Computed values

gaseous osmium tetroxide (OsO4), O atom (bonded to Os; one of 4 alike), free gas-phase molecule
functional: r²SCAN on r²SCAN+rVV10 geometries
O Bader charge (ground state): -0.63 e
Bader charge on core-ionised O, counting the hole's positive charge: -0.38 e

dissociation of HfCl4(C2H4) into HfCl3(C2H4) and Cl in the gas phase
functional: r²SCAN-D4//ωB97X-D3(BJ)
remark: not checked against measurements
bond dissociation energy D_0: 4.02 eV

tetragonal Nb3Si2 [#127], after r2SCAN structural relaxation
functional: PBEsol + Boltzmann transport with a constant mean free path
remark: the same calculation in r2SCAN missed its lab check
Hall carrier concentration n_H at 295 K (from the magnitude of the mean R_H): 2.94 ×10²² cm⁻³
μ_H(295 K) per nm of mean free path: 1.72 cm²/(V s)

free pair of neutral zirconium and antimony atoms, lowest state found, head-on (180° c.m. scattering), c.m. energies
functional: scalar-relativistic LDA
remark: not checked against measurements
classical turning point at 1 eV: 1.958 Å
classical turning point at 3 eV: 1.894 Å
classical turning point at 10 eV: 1.741 Å
classical turning point at 30 eV: 1.510 Å
classical turning point at 100 eV: 1.217 Å
classical turning point at 300 eV: 0.947 Å

Sr-doped wurtzite Zn0.67Mg0.33O with Sr on 8.33% of cation sites, no applied stress, one SQS realization with cell contents Zn28Mg16Sr4O48
functional: DFT-HSE06
remark: this method missed its lab check
calculated band gap (counting any defect levels): 3.36 eV

amorphous InGaZnO4 (a-InGaZnO4), O atom (bonded to 2 In and 1 Zn; 3.02 Å from the defect) at an O vacancy holding one H (charge -1; as H on metal; the missing O was bonded to 2 In and 2 Zn; nearest metals In at 2.0 Å, Zn at 2.0 Å, In at 2.5 Å, Zn at 2.8 Å and Ga at 3.6 Å)
functional: DFT-r2SCAN
remark: such values missed their lab check; a learned potential made the glass; it may ionize in a larger cell; metals trap two of the electrons, and in HSE06 such forms are almost never as stable as charge +1
nuclear quadrupole coupling constant C_Q of ¹⁷O: 3.93 MHz
asymmetry parameter η of the electric field gradient tensor: 0.45

CH3 adsorbed on Al-terminated RuAl(100) precovered with 5.6 CH3 per nm², supercell area of 1.07 nm²
functional: rev-vdW-DF2
remark: this method missed its lab check on clean surfaces; the layer rearranges into a higher form than its reference, and a lower one may exist
adsorption energy ΔE_ads (exothermic negative): -1.96 eV
adsorption energy relative to that on the clean surface (positive = destabilized): 0.39 eV

gaseous VO(OMe)3, name: trimethoxooxovanadium
functional: ωB97X-D3(BJ)
vibrational zero-point energy: 3.552 eV

amorphous HfO2 film surface with an areal OH density of 6.7/nm², reaction O-H* + HfCp(NMe2)3 → O-Hf(C5H5)(NMe2)2* + HNMe2 (HfCp(NMe2)3 = (cyclopentadienyl)tris(dimethylamido)hafnium) at a full inhibitor layer of hexanethiol (bound by HexSH + OH* → C6H13S* + H2O; 4.2 per nm²), less one molecule per cell,, 1.19 nm² supercell, gas pressure 10 Pa
functional: transition-state theory on optB88-vdW//r²SCAN+rVV10
remark: not checked against measurements; a surface atom is drawn up, over an unknown barrier; an unconfirmed saddle; one patch of a glass that a learned potential made; with estimated vibrations
log₁₀ of the net reaction rate per surface site (s⁻¹) at 150 °C, side reactions ignored: -13.5
log₁₀ of the net reaction rate per surface site (s⁻¹) at 250 °C, side reactions ignored: -12.3
log₁₀ of the net reaction rate per surface site (s⁻¹) at 350 °C, side reactions ignored: -11.5

gallium(III) arsenide, point defect Cl_As, ground-state configuration in each charge state
functional: DFT-r2SCAN
triply degenerate eigenvalue of the elastic dipole tensor (q = +2, E_F = E_v, > 0 for dilatation of the crystal): 5.7 eV

amorphous Ga2O3 (a-Ga2O3), O vacancy holding one H (charge 0; as H on metal; the missing O was bonded to 3 Ga; nearest metals Ga at 1.7 Å, Ga at 1.9 Å, Ga at 2.5 Å, Ga at 3.3 Å and Ga at 3.3 Å)
functional: HSE06 on r²SCAN geometries
remark: not checked against measurements; a learned potential made the glass; this form is never the stable one in HSE06
standard deviation σ of the entire In, Ga and H hyperfine pattern in ESR: 161.4 mT
RMS field spread σ_B of the whole In, Ga and H EPR hyperfine pattern about its center of gravity (largest single-nucleus contribution excluded): 14.3 mT
participation ratio P of the spin distribution (~180-atom cell, whole cell = 1): 0.018

ion-pair production in the gas phase (e + PCl2(NCO) → PCl2⁺ + NCO⁻ + e)
functional: ωB97M-V//ωB97X-D3(BJ)
remark: not checked against measurements
thermochemical reaction threshold ΔE(0 K): 8.60 eV